Simulation summary

Formula & Symmetry & Case & Method & Remark & Result \\
\hline
cubic GdAuCu$_{4}$ & F$\bar{4}$3m, No. 216 & neutral Au-site vacancy, 24 atoms per supercell & DFT (PBEsol) & - & mean outward shift of the defect site's first shell of neighbours 0.009 Å; largest shift of a host atom 0.038 Å \\
monoclinic Ca$_{3}$Zn$_{2}$Ge$_{4}$(010) surface & C2/m, No. 12 & thickness t = 4.2 Å & r²SCAN+D3(BJ) & - & density of states within about 0.2 eV of the Fermi level 0.511 states/eV per atom \\
rhombohedral LaRu$_{2}$NiGa$_{4}$(10$\bar{1}$0) surface & R$\bar{3}$m, No. 166 & thickness t = 6.0 Å & HSE12s & doubtful: it includes the strain energy of another functional's geometry & surface energy 1.7 J/m2 \\
monoclinic Ge$_{11}$Si$_{5}$ & Cm, No. 8 & Sb substituting for Ge (site 8 of 11), 1 in every 33 substituted & BEEF-vdW & - & calculated gap between filled and empty levels 0.000 eV \\
cubic MgIrRhAl & F$\bar{4}$3m, No. 216 & neutral Ir-on-Rh antisite defect, pure-element reservoirs, 32-atom supercell & DFT (PBEsol) & - & formation energy 0.4 eV \\
monoclinic Sr$_{2}$SnS$_{3}$(001) surface & C2/c, No. 15 & thickness t = 7.9 Å & optB88-vdW & - & ionization potential 4.0 eV \\
monoclinic Sc$_{3}$GaN$_{4}$ & C2/m, No. 12 & - & HSE06 hybrid DFT & - & lattice constant a 10.33 Å; lattice constant b 3.129 Å; lattice constant c 5.442 Å; density 4.985 g/cm³; mean distance to the nearest neighbour 2.189 Å; β of the conventional cell 99.20 ° \\
monoclinic GaAl$_{5}$N$_{5}$P & Cm, No. 8 & neutral N-site vacancy (site 5 of 5), 36 atoms per supercell & SOGGA & - & net spin moment of the cell 1 μB; largest spin moment on one atom 0.084 μB \\